trigonal LiCrPBr (11-20) (space group P3m1, no. 156), 3.5 Å film
functional: SevenNet-l3i5 (machine-learned potential)
surface energy: 0.47 J/m2

tetragonal LaNiBN (100) (space group P4/nmm, no. 129), 5.6 Å film
functional: PBE
surface energy: 1.53 J/m2

β-Sn3N4 (0001) (space group P63/m, no. 176), 3.5 Å film
functional: PBE+D3
remark: doubtful: it includes the strain energy of another functional's geometry
surface energy: 0.99 J/m2

monoclinic Li2VO3 (010) (space group Cc, no. 9), 4.2 Å film
functional: MACE-MPA-0 (machine-learned potential)
surface energy: 1.04 J/m2

orthorhombic LiP5 (100) (space group Pna21, no. 33), 15.7 Å film
functional: PBE
surface energy: 0.64 J/m2

trigonal ordered Sc0.5Ga0.5N (11-20) (space group P3m1, no. 156), 8.4 Å film
functional: PBEsol
surface energy: 1.44 J/m2

PtTe (space group R-3m), (11-20) surface, 7.9 Å film
functional: vdW-DF-C09
remark: doubtful: it includes the strain energy of another functional's geometry
surface energy: 1.12 J/m2

monoclinic AlInGa4As6 (010) (space group Cm, no. 8), 12.2 Å film
functional: PET-OMAD-S (machine-learned potential)
surface energy: 0.61 J/m2

B1 ScS (110), 7.3 Å film
functional: r2SCAN
remark: doubtful: it includes the strain energy of another functional's geometry
surface energy: 1.10 J/m2

rhombohedral La2IrAgSb2 (11-20) (space group R3m, no. 160), 7.1 Å film
functional: MACE-MPA-0 (machine-learned potential)
surface energy: 0.76 J/m2

zinc-blende CdSe (space group F-43m), (110) surface, 8.8 Å film
functional: MACE-MPA-0+D3(BJ) (machine-learned potential)
surface energy: 0.44 J/m2

hexagonal ordered MgS0.25Se0.75 (11-20) (space group P-6m2, no. 187), 6.7 Å film
functional: r2SCAN
surface energy: 0.50 J/m2

rhombohedral ordered Cd0.5Hg0.5S0.5Se0.5 (11-20) (space group R3m, no. 160), 8.5 Å film
functional: r2SCAN
remark: doubtful: it includes the strain energy of another functional's geometry
surface energy: 0.27 J/m2

γ-AlH3 (010), 3.7 Å film
functional: r2SCAN
remark: doubtful: it includes the strain energy of another functional's geometry
surface energy: 0.52 J/m2

orthorhombic Fe2PtCo (110) (space group Pmmm, no. 47), 6.3 Å film
functional: EAM (force field)
surface energy: 2.17 J/m2

trigonal Ca2NH (10-10) (space group P-3m1, no. 164), 6.0 Å film
functional: PBEsol
surface energy: 0.52 J/m2